Simulation summary

HSE06+D3(BJ) run on O vacancy in the near-interface region of amorphous Al2O3 on a single WSe2 layer, distance to interface 1 = 4.1 Å, in a-Al2O3, Al coordination number 4 (remark: one site in one model; a metastable level; this method missed its lab check; includes rebonding) finished: vertical level above valence band of monolayer WSe2 (charge 0 to +1) = -0.42 eV, relaxation energy after the vertical transition (charge 0 to +1) = 2.06 eV, mass-weighted displacement ΔQ between the charge states (+1/0) = 9.4 amu^½ Å